Relaxed structures from a DFT study of these cases:
- a 2-atom Nb cluster on bare GaN(10-10)
- a single Nb adatom on bare GaN(10-10)
- a 3-atom Nb cluster on bare GaN(10-10)
- a 4-atom Nb cluster on bare GaN(10-10)
- a 5-atom Nb cluster on bare GaN(10-10)
- a 6-atom Nb cluster on bare GaN(10-10)

They can include metastable forms and reference structures, such as a clean host or a free molecule. Learned potentials proposed many of the starting structures, and made any amorphous part.

A slab (Ga48N48Nb4, net moment 2 μB), relaxed in r2SCAN+rVV10 with the first 48 atoms held:
100
Lattice="10.8451 0 0 -4.9375 9.0948 0 0 0 27.6" pbc="T T F"
N 8.517 0.959 2
N 0.464 2.475 2
N 3.256 3.991 2
N 6.048 5.507 2
N -2.005 7.022 2
N 0.787 8.538 2
Ga 1.319 0.9 2.248
Ga 4.111 2.416 2.248
Ga 6.903 3.932 2.248
Ga -1.15 5.448 2.248
Ga 1.642 6.964 2.248
Ga 4.434 8.479 2.248
Ga 6.825 0.746 2.797
Ga -1.228 2.262 2.797
Ga 1.564 3.778 2.797
Ga 4.356 5.293 2.797
Ga -3.697 6.809 2.797
Ga -0.904 8.325 2.797
N 3.105 0.939 2.882
N 5.898 2.455 2.882
N -2.156 3.97 2.882
N 0.637 5.486 2.882
N 3.429 7.002 2.882
N -4.624 8.518 2.882
N 7.118 0.207 4.729
N -0.935 1.723 4.729
N 1.857 3.238 4.729
N 4.649 4.754 4.729
N -3.404 6.27 4.729
N -0.612 7.786 4.729
Ga -0.011 0.02 4.779
Ga 2.781 1.536 4.779
Ga 5.573 3.052 4.779
Ga -2.48 4.567 4.779
Ga 0.312 6.083 4.779
Ga 3.105 7.599 4.779
N 1.699 0.199 5.649
Ga 8.215 1.514 5.622
N 4.491 1.715 5.649
Ga 0.162 3.03 5.622
N 7.284 3.231 5.649
Ga 2.955 4.546 5.622
N -0.77 4.747 5.649
Ga 5.747 6.062 5.622
N 2.023 6.263 5.649
Ga -2.306 7.578 5.622
N 4.815 7.778 5.649
Ga 0.486 9.093 5.622
Ga 1.411 0.772 7.488
N 8.504 0.952 7.456
Ga 4.187 2.266 7.532
N 0.472 2.482 7.455
Ga 6.971 3.792 7.504
N 3.266 3.994 7.482
Ga -1.068 5.312 7.505
N 6.052 5.504 7.481
Ga 1.713 6.827 7.524
N -1.992 7.018 7.474
Ga 4.496 8.333 7.489
N 0.769 8.538 7.49
Ga 9.589 2.307 8.303
N -4.614 8.503 8.316
Ga 6.809 0.773 8.36
N 3.079 0.955 8.44
N 5.893 2.493 8.444
Ga 1.547 3.807 8.352
N 8.664 4.011 8.414
Ga 4.353 5.322 8.362
N 0.611 5.513 8.437
Ga -3.675 6.813 8.368
N 3.424 7.028 8.432
Ga -0.942 8.336 8.409
N 9.942 1.658 10.058
Ga -4.888 9.056 10.127
N 7.109 0.175 10.214
N 1.908 3.223 10.191
Ga 8.368 4.556 10.305
N 4.688 4.758 10.296
N -3.394 6.286 10.262
N -0.664 7.766 10.299
Ga 2.785 1.488 10.374
Ga 5.601 3.015 10.365
Ga 0.308 6.075 10.353
Ga 3.108 7.58 10.357
Ga 5.337 0.122 10.889
Ga 2.875 4.685 10.877
Ga 5.68 6.263 10.919
Ga 8.267 1.467 11.023
Ga 0.188 2.978 10.983
N 4.495 1.714 11.167
N 7.325 3.221 11.243
N -0.77 4.696 11.184
N 2.014 6.26 11.161
N 4.827 7.888 11.196
N 1.567 0.276 11.252
Ga -2.396 7.68 11.332
Nb -0.482 1.051 12.688
Nb 8.016 2.788 13.21
Nb -0.746 3.969 13.167
Nb -0.894 1.865 14.857

A slab (Ga48N48Nb4, net moment 2 μB), relaxed in PBEsol with the first 48 atoms held:
100
Lattice="10.8451 0 0 -4.9375 9.0948 0 0 0 27.6" pbc="T T F"
N 8.517 0.959 2
N 0.464 2.475 2
N 3.256 3.991 2
N 6.048 5.507 2
N -2.005 7.022 2
N 0.787 8.538 2
Ga 1.319 0.9 2.248
Ga 4.111 2.416 2.248
Ga 6.903 3.932 2.248
Ga -1.15 5.448 2.248
Ga 1.642 6.964 2.248
Ga 4.434 8.479 2.248
Ga 6.825 0.746 2.797
Ga -1.228 2.262 2.797
Ga 1.564 3.778 2.797
Ga 4.356 5.293 2.797
Ga -3.697 6.809 2.797
Ga -0.904 8.325 2.797
N 3.105 0.939 2.882
N 5.898 2.455 2.882
N -2.156 3.97 2.882
N 0.637 5.486 2.882
N 3.429 7.002 2.882
N -4.624 8.518 2.882
N 7.118 0.207 4.729
N -0.935 1.723 4.729
N 1.857 3.238 4.729
N 4.649 4.754 4.729
N -3.404 6.27 4.729
N -0.612 7.786 4.729
Ga -0.011 0.02 4.779
Ga 2.781 1.536 4.779
Ga 5.573 3.052 4.779
Ga -2.48 4.567 4.779
Ga 0.312 6.083 4.779
Ga 3.105 7.599 4.779
N 1.699 0.199 5.649
Ga 8.215 1.514 5.622
N 4.491 1.715 5.649
Ga 0.162 3.03 5.622
N 7.284 3.231 5.649
Ga 2.955 4.546 5.622
N -0.77 4.747 5.649
Ga 5.747 6.062 5.622
N 2.023 6.263 5.649
Ga -2.306 7.578 5.622
N 4.815 7.778 5.649
Ga 0.486 9.093 5.622
Ga 1.366 0.768 7.481
N 8.513 0.966 7.515
Ga 4.196 2.305 7.481
N 0.463 2.483 7.484
Ga 6.962 3.785 7.52
N 3.25 3.996 7.484
Ga -1.102 5.304 7.476
N 6.044 5.514 7.515
Ga 1.736 6.845 7.476
N -2.018 7.02 7.465
Ga 4.526 8.349 7.52
N 0.796 8.548 7.465
N 3.088 0.97 8.333
N 0.634 5.491 8.291
Ga -0.923 8.359 8.346
Ga 6.787 0.761 8.416
Ga -1.204 2.282 8.431
Ga 1.552 3.799 8.426
N 8.675 3.986 8.41
Ga 4.327 5.284 8.431
Ga -3.688 6.849 8.416
N 3.424 7.023 8.411
N 5.858 2.471 8.455
N -4.616 8.56 8.455
Ga 2.749 1.595 10.09
Ga 0.298 6.11 10.053
N -0.608 7.778 10.104
N 7.097 0.191 10.311
N -0.868 1.71 10.313
N 1.843 3.264 10.269
Ga 8.281 4.51 10.262
N 4.623 4.69 10.313
N -3.379 6.279 10.311
Ga 3.198 7.638 10.262
Ga 5.574 2.985 10.373
Ga -4.893 9.079 10.373
Ga 8.182 1.633 10.908
Ga 5.665 6.155 10.908
N -0.807 4.865 11.006
N 1.944 6.358 11.006
N 1.797 0.25 11.237
N 4.396 1.661 11.237
N 7.278 3.201 11.182
N 4.843 7.767 11.182
Ga -2.122 7.423 11.329
Ga 0.516 8.854 11.329
Ga 0.26 2.949 11.485
Ga 2.971 4.419 11.485
Nb 3.217 0.733 12.534
Nb -0.621 5.173 12.847
Nb 1.585 6.37 12.847
Nb -0.655 7.864 13.606

A slab (Ga48N48Nb4, net moment 2 μB), relaxed in rev-vdW-DF2 with the first 48 atoms held:
100
Lattice="10.8451 0 0 -4.9375 9.0948 0 0 0 27.6" pbc="T T F"
N 8.517 0.959 2
N 0.464 2.475 2
N 3.256 3.991 2
N 6.048 5.507 2
N -2.005 7.022 2
N 0.787 8.538 2
Ga 1.319 0.9 2.248
Ga 4.111 2.416 2.248
Ga 6.903 3.932 2.248
Ga -1.15 5.448 2.248
Ga 1.642 6.964 2.248
Ga 4.434 8.479 2.248
Ga 6.825 0.746 2.797
Ga -1.228 2.262 2.797
Ga 1.564 3.778 2.797
Ga 4.356 5.293 2.797
Ga -3.697 6.809 2.797
Ga -0.904 8.325 2.797
N 3.105 0.939 2.882
N 5.898 2.455 2.882
N -2.156 3.97 2.882
N 0.637 5.486 2.882
N 3.429 7.002 2.882
N -4.624 8.518 2.882
N 7.118 0.207 4.729
N -0.935 1.723 4.729
N 1.857 3.238 4.729
N 4.649 4.754 4.729
N -3.404 6.27 4.729
N -0.612 7.786 4.729
Ga -0.011 0.02 4.779
Ga 2.781 1.536 4.779
Ga 5.573 3.052 4.779
Ga -2.48 4.567 4.779
Ga 0.312 6.083 4.779
Ga 3.105 7.599 4.779
N 1.699 0.199 5.649
Ga 8.215 1.514 5.622
N 4.491 1.715 5.649
Ga 0.162 3.03 5.622
N 7.284 3.231 5.649
Ga 2.955 4.546 5.622
N -0.77 4.747 5.649
Ga 5.747 6.062 5.622
N 2.023 6.263 5.649
Ga -2.306 7.578 5.622
N 4.815 7.778 5.649
Ga 0.486 9.093 5.622
Ga 1.367 0.763 7.499
N 8.513 0.967 7.529
Ga 4.199 2.301 7.499
N 0.463 2.484 7.5
Ga 6.965 3.782 7.539
N 3.249 3.996 7.5
Ga -1.1 5.3 7.492
N 6.044 5.514 7.529
Ga 1.739 6.841 7.492
N -2.017 7.021 7.481
Ga 4.526 8.345 7.539
N 0.795 8.548 7.481
N 0.633 5.493 8.325
Ga 6.79 0.757 8.448
N 3.09 0.967 8.365
N 8.676 3.987 8.449
Ga -3.687 6.845 8.448
N 3.422 7.022 8.449
Ga -0.919 8.351 8.386
Ga -1.202 2.277 8.465
N 5.86 2.472 8.492
Ga 1.555 3.795 8.464
Ga 4.33 5.279 8.465
N -4.618 8.559 8.492
Ga 2.75 1.593 10.132
Ga 0.303 6.101 10.099
N -0.608 7.779 10.161
N 1.841 3.268 10.322
Ga 8.293 4.507 10.315
Ga 3.194 7.627 10.315
N 7.094 0.189 10.356
N -0.869 1.712 10.358
Ga 5.578 2.986 10.424
N 4.622 4.692 10.358
N -3.376 6.28 10.356
Ga -4.896 9.075 10.424
Ga 8.185 1.624 10.992
Ga 5.671 6.148 10.992
N -0.8 4.871 11.092
N 1.935 6.356 11.092
N 1.796 0.251 11.296
N 4.395 1.662 11.297
N 7.28 3.206 11.259
N 4.837 7.768 11.259
Ga -2.124 7.421 11.4
Ga 0.518 8.855 11.401
Ga 0.266 2.925 11.574
Ga 2.987 4.401 11.575
Nb 3.204 0.757 12.612
Nb -0.63 5.169 12.947
Nb 1.593 6.374 12.947
Nb -0.662 7.877 13.71

A slab (Ga48N48Nb4), relaxed in PBEsol with the first 48 atoms held:
100
Lattice="10.8451 0 0 -4.9375 9.0948 0 0 0 27.6" pbc="T T F"
N 8.517 0.959 2
N 0.464 2.475 2
N 3.256 3.991 2
N 6.048 5.507 2
N -2.005 7.022 2
N 0.787 8.538 2
Ga 1.319 0.9 2.248
Ga 4.111 2.416 2.248
Ga 6.903 3.932 2.248
Ga -1.15 5.448 2.248
Ga 1.642 6.964 2.248
Ga 4.434 8.479 2.248
Ga 6.825 0.746 2.797
Ga -1.228 2.262 2.797
Ga 1.564 3.778 2.797
Ga 4.356 5.293 2.797
Ga -3.697 6.809 2.797
Ga -0.904 8.325 2.797
N 3.105 0.939 2.882
N 5.898 2.455 2.882
N -2.156 3.97 2.882
N 0.637 5.486 2.882
N 3.429 7.002 2.882
N -4.624 8.518 2.882
N 7.118 0.207 4.729
N -0.935 1.723 4.729
N 1.857 3.238 4.729
N 4.649 4.754 4.729
N -3.404 6.27 4.729
N -0.612 7.786 4.729
Ga -0.011 0.02 4.779
Ga 2.781 1.536 4.779
Ga 5.573 3.052 4.779
Ga -2.48 4.567 4.779
Ga 0.312 6.083 4.779
Ga 3.105 7.599 4.779
N 1.699 0.199 5.649
Ga 8.215 1.514 5.622
N 4.491 1.715 5.649
Ga 0.162 3.03 5.622
N 7.284 3.231 5.649
Ga 2.955 4.546 5.622
N -0.77 4.747 5.649
Ga 5.747 6.062 5.622
N 2.023 6.263 5.649
Ga -2.306 7.578 5.622
N 4.815 7.778 5.649
Ga 0.486 9.093 5.622
Ga 1.397 0.757 7.52
N 8.52 0.961 7.465
Ga 4.184 2.273 7.502
N 0.458 2.473 7.494
Ga 6.983 3.793 7.501
N 3.252 3.985 7.482
Ga -1.072 5.304 7.52
N 6.055 5.507 7.482
Ga 1.712 6.825 7.507
N -2 7.026 7.494
Ga 4.512 8.345 7.507
N 0.784 8.537 7.465
Ga 4.34 5.323 8.344
Ga 6.81 0.773 8.357
N 3.102 0.969 8.429
Ga 9.585 2.269 8.389
N 5.881 2.486 8.398
Ga 1.546 3.805 8.366
N 8.665 3.989 8.43
N 0.625 5.512 8.427
Ga -3.71 6.84 8.366
N 3.419 7.019 8.39
Ga -0.893 8.356 8.389
N 6.205 8.542 8.428
N 7.127 0.191 10.143
N 4.662 4.73 10.234
Ga 2.796 1.486 10.33
N 9.91 1.694 10.258
Ga 5.595 3.01 10.27
N 1.883 3.213 10.279
Ga -2.446 4.527 10.33
N 7.448 6.234 10.279
Ga 3.111 7.587 10.282
N -0.588 7.769 10.258
Ga 0.324 6.054 10.358
Ga -4.93 9.089 10.359
Ga 0.078 3.156 10.889
Ga 2.885 4.703 10.918
Ga 5.653 6.206 10.917
Ga -2.366 7.717 10.889
N 1.707 0.198 11.175
Ga 8.22 1.428 11.196
N 4.5 1.733 11.192
N 7.263 3.234 11.193
N -0.772 4.739 11.175
N 2.026 6.297 11.187
N 4.783 7.794 11.187
Ga 0.556 9.041 11.195
Nb 4.98 1.61 13.187
Nb 7.097 2.761 13.187
Nb 2.308 9.065 13.26
Nb 6.664 1.045 15.217

A slab (Ga48N48Nb4, net moment 2 μB), relaxed in rev-vdW-DF2 with the first 48 atoms held:
100
Lattice="10.8451 0 0 -4.9375 9.0948 0 0 0 27.6" pbc="T T F"
N 8.517 0.959 2
N 0.464 2.475 2
N 3.256 3.991 2
N 6.048 5.507 2
N -2.005 7.022 2
N 0.787 8.538 2
Ga 1.319 0.9 2.248
Ga 4.111 2.416 2.248
Ga 6.903 3.932 2.248
Ga -1.15 5.448 2.248
Ga 1.642 6.964 2.248
Ga 4.434 8.479 2.248
Ga 6.825 0.746 2.797
Ga -1.228 2.262 2.797
Ga 1.564 3.778 2.797
Ga 4.356 5.293 2.797
Ga -3.697 6.809 2.797
Ga -0.904 8.325 2.797
N 3.105 0.939 2.882
N 5.898 2.455 2.882
N -2.156 3.97 2.882
N 0.637 5.486 2.882
N 3.429 7.002 2.882
N -4.624 8.518 2.882
N 7.118 0.207 4.729
N -0.935 1.723 4.729
N 1.857 3.238 4.729
N 4.649 4.754 4.729
N -3.404 6.27 4.729
N -0.612 7.786 4.729
Ga -0.011 0.02 4.779
Ga 2.781 1.536 4.779
Ga 5.573 3.052 4.779
Ga -2.48 4.567 4.779
Ga 0.312 6.083 4.779
Ga 3.105 7.599 4.779
N 1.699 0.199 5.649
Ga 8.215 1.514 5.622
N 4.491 1.715 5.649
Ga 0.162 3.03 5.622
N 7.284 3.231 5.649
Ga 2.955 4.546 5.622
N -0.77 4.747 5.649
Ga 5.747 6.062 5.622
N 2.023 6.263 5.649
Ga -2.306 7.578 5.622
N 4.815 7.778 5.649
Ga 0.486 9.093 5.622
Ga 1.398 0.754 7.539
N 8.52 0.962 7.48
Ga 4.184 2.27 7.519
N 0.457 2.474 7.509
Ga 6.986 3.791 7.519
N 3.251 3.986 7.496
Ga -1.071 5.301 7.539
N 6.054 5.508 7.496
Ga 1.714 6.821 7.525
N -2 7.027 7.508
Ga 4.515 8.342 7.526
N 0.783 8.538 7.48
Ga 6.814 0.767 8.392
Ga 9.588 2.264 8.425
N 5.882 2.484 8.43
Ga 1.548 3.802 8.401
Ga 4.342 5.319 8.38
Ga -3.708 6.836 8.401
N 3.419 7.02 8.425
Ga -0.891 8.351 8.424
N 3.102 0.969 8.467
N 8.666 3.989 8.468
N 0.624 5.513 8.465
N 6.205 8.543 8.467
N 7.126 0.192 10.192
N 9.907 1.693 10.309
Ga 5.597 3.008 10.309
N 1.882 3.214 10.325
N 4.661 4.731 10.277
N 7.448 6.236 10.326
Ga 3.115 7.582 10.329
N -0.586 7.772 10.306
Ga 2.799 1.484 10.381
Ga -2.447 4.524 10.383
Ga 0.327 6.05 10.412
Ga -4.927 9.085 10.415
Ga 0.082 3.147 10.979
Ga 2.892 4.691 11.013
Ga 5.659 6.192 11.014
Ga -2.36 7.708 10.979
N 1.709 0.202 11.255
Ga 8.22 1.419 11.275
N 4.501 1.743 11.263
N 7.253 3.239 11.267
N -0.776 4.741 11.252
N 2.028 6.298 11.26
N 4.783 7.793 11.261
Ga 0.564 9.034 11.271
Nb 4.96 1.617 13.27
Nb 7.094 2.779 13.273
Nb 2.306 9.065 13.376
Nb 6.652 1.053 15.33

A slab (Ga48N48Nb5, net moment 1 μB), relaxed in r2SCAN+rVV10 with the first 48 atoms held:
101
Lattice="10.8451 0 0 -4.9375 9.0948 0 0 0 27.6" pbc="T T F"
N 8.517 0.959 2
N 0.464 2.475 2
N 3.256 3.991 2
N 6.048 5.507 2
N -2.005 7.022 2
N 0.787 8.538 2
Ga 1.319 0.9 2.248
Ga 4.111 2.416 2.248
Ga 6.903 3.932 2.248
Ga -1.15 5.448 2.248
Ga 1.642 6.964 2.248
Ga 4.434 8.479 2.248
Ga 6.825 0.746 2.797
Ga -1.228 2.262 2.797
Ga 1.564 3.778 2.797
Ga 4.356 5.293 2.797
Ga -3.697 6.809 2.797
Ga -0.904 8.325 2.797
N 3.105 0.939 2.882
N 5.898 2.455 2.882
N -2.156 3.97 2.882
N 0.637 5.486 2.882
N 3.429 7.002 2.882
N -4.624 8.518 2.882
N 7.118 0.207 4.729
N -0.935 1.723 4.729
N 1.857 3.238 4.729
N 4.649 4.754 4.729
N -3.404 6.27 4.729
N -0.612 7.786 4.729
Ga -0.011 0.02 4.779
Ga 2.781 1.536 4.779
Ga 5.573 3.052 4.779
Ga -2.48 4.567 4.779
Ga 0.312 6.083 4.779
Ga 3.105 7.599 4.779
N 1.699 0.199 5.649
Ga 8.215 1.514 5.622
N 4.491 1.715 5.649
Ga 0.162 3.03 5.622
N 7.284 3.231 5.649
Ga 2.955 4.546 5.622
N -0.77 4.747 5.649
Ga 5.747 6.062 5.622
N 2.023 6.263 5.649
Ga -2.306 7.578 5.622
N 4.815 7.778 5.649
Ga 0.486 9.093 5.622
Ga 1.375 0.741 7.491
N 8.516 0.964 7.484
Ga 4.189 2.304 7.458
N 0.436 2.457 7.456
Ga 7.01 3.812 7.513
N 3.251 4.009 7.47
Ga -1.103 5.313 7.522
N 6.068 5.517 7.487
Ga 1.725 6.814 7.505
N -2.033 7.018 7.505
Ga 4.531 8.35 7.516
N 0.792 8.516 7.467
N 3.133 0.929 8.299
N 5.899 2.448 8.333
Ga 1.507 3.808 8.298
Ga 6.805 0.732 8.367
Ga 9.592 2.3 8.388
Ga 4.367 5.348 8.374
N 0.597 5.524 8.428
N 3.416 7.042 8.398
Ga -0.888 8.313 8.37
N -2.17 4.023 8.512
Ga 7.114 6.816 8.477
N -4.624 8.553 8.454
Ga 2.845 1.464 10.085
Ga 5.63 3.008 10.145
N 1.804 3.121 10.077
N 9.865 1.705 10.247
N 4.698 4.698 10.173
N 7.049 0.216 10.258
Ga 0.307 6.103 10.322
Ga 3.16 7.641 10.286
N -0.618 7.833 10.283
N 7.407 6.284 10.407
Ga 5.894 9.089 10.384
Ga -2.474 4.593 10.491
Ga 2.881 4.548 10.758
Ga 8.098 1.642 10.911
Ga -2.403 7.767 10.945
Ga 0.112 2.999 11.102
N 2.062 6.266 11.063
N 1.74 0.336 11.198
N 4.406 1.882 11.227
N 7.214 3.235 11.218
N 4.79 7.819 11.173
Ga 5.361 0.114 11.325
N -0.674 4.783 11.383
Ga 5.574 6.124 11.476
Nb 2.342 2.54 12.503
Nb 4.615 3.809 12.623
Nb 2.578 5.68 13.05
Nb 0.45 4.418 13.265
Nb 2.739 3.643 14.687

A slab (Ga48N48Nb5, net moment 1 μB), relaxed in r2SCAN+rVV10 with the first 48 atoms held:
101
Lattice="10.8451 0 0 -4.9375 9.0948 0 0 0 27.6" pbc="T T F"
N 8.517 0.959 2
N 0.464 2.475 2
N 3.256 3.991 2
N 6.048 5.507 2
N -2.005 7.022 2
N 0.787 8.538 2
Ga 1.319 0.9 2.248
Ga 4.111 2.416 2.248
Ga 6.903 3.932 2.248
Ga -1.15 5.448 2.248
Ga 1.642 6.964 2.248
Ga 4.434 8.479 2.248
Ga 6.825 0.746 2.797
Ga -1.228 2.262 2.797
Ga 1.564 3.778 2.797
Ga 4.356 5.293 2.797
Ga -3.697 6.809 2.797
Ga -0.904 8.325 2.797
N 3.105 0.939 2.882
N 5.898 2.455 2.882
N -2.156 3.97 2.882
N 0.637 5.486 2.882
N 3.429 7.002 2.882
N -4.624 8.518 2.882
N 7.118 0.207 4.729
N -0.935 1.723 4.729
N 1.857 3.238 4.729
N 4.649 4.754 4.729
N -3.404 6.27 4.729
N -0.612 7.786 4.729
Ga -0.011 0.02 4.779
Ga 2.781 1.536 4.779
Ga 5.573 3.052 4.779
Ga -2.48 4.567 4.779
Ga 0.312 6.083 4.779
Ga 3.105 7.599 4.779
N 1.699 0.199 5.649
Ga 8.215 1.514 5.622
N 4.491 1.715 5.649
Ga 0.162 3.03 5.622
N 7.284 3.231 5.649
Ga 2.955 4.546 5.622
N -0.77 4.747 5.649
Ga 5.747 6.062 5.622
N 2.023 6.263 5.649
Ga -2.306 7.578 5.622
N 4.815 7.778 5.649
Ga 0.486 9.093 5.622
Ga 1.396 0.785 7.48
N 8.509 0.955 7.478
Ga 4.206 2.284 7.528
N 0.452 2.483 7.457
Ga 6.962 3.781 7.511
N 3.282 4.001 7.457
Ga -1.07 5.306 7.481
N 6.021 5.49 7.498
Ga 1.734 6.84 7.511
N -1.999 7.014 7.473
Ga 4.475 8.321 7.503
N 0.8 8.556 7.497
Ga 1.572 3.81 8.325
Ga 7.136 6.809 8.321
Ga -0.923 8.362 8.335
N 6.223 8.505 8.313
Ga 6.834 0.792 8.426
N 3.086 0.953 8.397
Ga 9.6 2.279 8.382
N -2.163 4.006 8.399
Ga 4.312 5.294 8.449
N 0.616 5.518 8.38
N 5.892 2.498 8.474
N 3.403 7.024 8.482
N 1.948 3.258 10.085
Ga 5.894 9.049 10.122
N 9.943 1.649 10.165
Ga 8.362 4.556 10.234
Ga 0.326 6.087 10.213
N -0.653 7.778 10.248
N 7.123 0.193 10.301
Ga 2.799 1.552 10.292
N -3.405 6.283 10.251
Ga 5.628 3.058 10.436
N 4.625 4.752 10.357
Ga 3.071 7.55 10.431
Ga 5.339 0.14 10.895
Ga 5.648 6.222 10.93
Ga -2.428 7.771 10.91
Ga 0.291 3.032 10.982
N 1.602 0.265 11.186
N 4.482 1.716 11.163
N 7.368 3.293 11.25
N -0.745 4.753 11.192
N 4.83 7.851 11.207
Ga 8.198 1.496 11.3
N 1.906 6.257 11.252
Ga 2.895 4.501 11.357
Nb -0.398 1.132 12.637
Nb -1.643 3.506 12.768
Nb 0.768 5.15 12.931
Nb 1.587 2.89 13.351
Nb -0.429 2.927 14.77

A slab (Ga48N48Nb5, net moment 2 μB), relaxed in r2SCAN+rVV10 with the first 48 atoms held:
101
Lattice="10.8451 0 0 -4.9375 9.0948 0 0 0 27.6" pbc="T T F"
N 8.517 0.959 2
N 0.464 2.475 2
N 3.256 3.991 2
N 6.048 5.507 2
N -2.005 7.022 2
N 0.787 8.538 2
Ga 1.319 0.9 2.248
Ga 4.111 2.416 2.248
Ga 6.903 3.932 2.248
Ga -1.15 5.448 2.248
Ga 1.642 6.964 2.248
Ga 4.434 8.479 2.248
Ga 6.825 0.746 2.797
Ga -1.228 2.262 2.797
Ga 1.564 3.778 2.797
Ga 4.356 5.293 2.797
Ga -3.697 6.809 2.797
Ga -0.904 8.325 2.797
N 3.105 0.939 2.882
N 5.898 2.455 2.882
N -2.156 3.97 2.882
N 0.637 5.486 2.882
N 3.429 7.002 2.882
N -4.624 8.518 2.882
N 7.118 0.207 4.729
N -0.935 1.723 4.729
N 1.857 3.238 4.729
N 4.649 4.754 4.729
N -3.404 6.27 4.729
N -0.612 7.786 4.729
Ga -0.011 0.02 4.779
Ga 2.781 1.536 4.779
Ga 5.573 3.052 4.779
Ga -2.48 4.567 4.779
Ga 0.312 6.083 4.779
Ga 3.105 7.599 4.779
N 1.699 0.199 5.649
Ga 8.215 1.514 5.622
N 4.491 1.715 5.649
Ga 0.162 3.03 5.622
N 7.284 3.231 5.649
Ga 2.955 4.546 5.622
N -0.77 4.747 5.649
Ga 5.747 6.062 5.622
N 2.023 6.263 5.649
Ga -2.306 7.578 5.622
N 4.815 7.778 5.649
Ga 0.486 9.093 5.622
Ga 1.373 0.766 7.478
N 8.512 0.966 7.504
Ga 4.194 2.298 7.478
N 0.465 2.482 7.48
Ga 6.983 3.799 7.506
N 3.25 3.994 7.48
Ga -1.087 5.31 7.485
N 6.046 5.515 7.506
Ga 1.721 6.834 7.485
N -2.01 7.022 7.465
Ga 4.502 8.34 7.504
N 0.792 8.542 7.464
N 3.093 0.962 8.325
N 0.628 5.498 8.34
Ga 6.791 0.748 8.401
Ga -1.216 2.298 8.401
N 5.883 2.476 8.405
Ga 1.553 3.8 8.419
N -2.161 4.002 8.421
Ga 4.321 5.301 8.403
Ga -3.678 6.839 8.404
N 3.405 7.022 8.417
Ga -0.917 8.351 8.359
N -4.635 8.54 8.403
Ga 2.779 1.544 10.12
N -0.589 7.757 10.13
N 1.862 3.235 10.241
Ga 0.321 6.047 10.153
N 7.099 0.157 10.287
N -0.908 1.722 10.273
Ga 5.636 3.065 10.267
Ga 8.373 4.513 10.308
N 4.635 4.729 10.277
N -3.347 6.26 10.295
Ga 3.151 7.57 10.297
Ga 5.849 9.072 10.262
Ga 8.15 1.616 10.881
Ga 5.7 6.17 10.883
N 1.734 0.17 11.006
N 4.494 1.669 11.018
N -0.731 4.757 11.139
N 1.985 6.237 11.114
N 7.293 3.209 11.163
N 4.829 7.757 11.162
Ga -2.141 7.484 11.292
Ga 0.489 8.907 11.304
Ga 0.27 2.919 11.414
Ga 2.988 4.394 11.419
Nb 1.86 0.607 12.868
Nb 4.045 1.778 12.879
Nb -0.601 5.322 13.049
Nb 1.522 6.492 13.012
Nb -0.755 8.017 13.613

A slab (Ga48N48Nb5, net moment 2 μB), relaxed in r2SCAN+rVV10 with the first 48 atoms held:
101
Lattice="10.8451 0 0 -4.9375 9.0948 0 0 0 27.6" pbc="T T F"
N 8.517 0.959 2
N 0.464 2.475 2
N 3.256 3.991 2
N 6.048 5.507 2
N -2.005 7.022 2
N 0.787 8.538 2
Ga 1.319 0.9 2.248
Ga 4.111 2.416 2.248
Ga 6.903 3.932 2.248
Ga -1.15 5.448 2.248
Ga 1.642 6.964 2.248
Ga 4.434 8.479 2.248
Ga 6.825 0.746 2.797
Ga -1.228 2.262 2.797
Ga 1.564 3.778 2.797
Ga 4.356 5.293 2.797
Ga -3.697 6.809 2.797
Ga -0.904 8.325 2.797
N 3.105 0.939 2.882
N 5.898 2.455 2.882
N -2.156 3.97 2.882
N 0.637 5.486 2.882
N 3.429 7.002 2.882
N -4.624 8.518 2.882
N 7.118 0.207 4.729
N -0.935 1.723 4.729
N 1.857 3.238 4.729
N 4.649 4.754 4.729
N -3.404 6.27 4.729
N -0.612 7.786 4.729
Ga -0.011 0.02 4.779
Ga 2.781 1.536 4.779
Ga 5.573 3.052 4.779
Ga -2.48 4.567 4.779
Ga 0.312 6.083 4.779
Ga 3.105 7.599 4.779
N 1.699 0.199 5.649
Ga 8.215 1.514 5.622
N 4.491 1.715 5.649
Ga 0.162 3.03 5.622
N 7.284 3.231 5.649
Ga 2.955 4.546 5.622
N -0.77 4.747 5.649
Ga 5.747 6.062 5.622
N 2.023 6.263 5.649
Ga -2.306 7.578 5.622
N 4.815 7.778 5.649
Ga 0.486 9.093 5.622
Ga 1.401 0.772 7.481
N 8.51 0.957 7.462
Ga 4.182 2.279 7.505
N 0.47 2.479 7.462
Ga 6.957 3.801 7.48
N 3.252 3.998 7.505
Ga -1.07 5.331 7.481
N 6.05 5.515 7.483
Ga 1.719 6.829 7.504
N -2.014 7.026 7.484
Ga 4.497 8.34 7.482
N 0.783 8.545 7.504
Ga -1.247 2.296 8.345
N -2.172 4.001 8.334
N -4.628 8.525 8.33
Ga 6.838 0.778 8.399
N 3.084 0.958 8.415
N 5.888 2.481 8.408
Ga 1.53 3.783 8.4
Ga 4.372 5.325 8.407
N 0.62 5.508 8.407
Ga -3.705 6.824 8.435
N 3.424 7.03 8.414
Ga -0.94 8.33 8.407
Ga -0.002 0.006 10.122
N -0.922 1.699 10.11
Ga 8.363 4.569 10.144
N 7.166 0.195 10.282
Ga 2.837 1.517 10.289
Ga 5.538 3.01 10.275
N 1.84 3.191 10.283
N 4.682 4.753 10.283
Ga 0.367 6.091 10.273
N -3.399 6.262 10.269
Ga 3.088 7.542 10.287
N -0.63 7.758 10.282
Ga 5.372 0.105 10.889
Ga 2.893 4.647 10.89
N 7.323 3.197 11.033
N -0.764 4.697 11.03
N 1.646 0.203 11.102
N 4.841 7.826 11.099
N 4.506 1.695 11.162
N 2.031 6.239 11.161
Ga 8.378 1.407 11.276
Ga 0.165 2.835 11.279
Ga 5.856 5.945 11.449
Ga -2.267 7.423 11.449
Nb 7.531 3.488 12.93
Nb -1.112 4.686 12.926
Nb 1.188 0.396 12.981
Nb 4.918 8.311 12.976
Nb -1.067 1.968 13.606
